## SnAl5W2Hf4 in C2, no. 5, middle pair
mBEEF results
density of states within about 0.4 eV of the Fermi level: 0.582 states/eV per atom